Within r2SCAN+D3(BJ), Hf2TiS3Se3 (Cm) ((001) biaxial strain, ε = +0.75%) is found to have an E_strained − E_unstrained of 1.139 meV atom⁻¹ and an average in-plane stress (σ_xx + σ_yy)/2 (tensile > 0) of 1.196 GPa. Within vdW-DF-cx, Ba2GaPO6 (Pmm2) (constrained to the Ba2GaVO6 lattice) (remark: doubtful) is found to have an average DOS within approximately ±0.2 eV of the Fermi level of 0.046 states/eV per atom.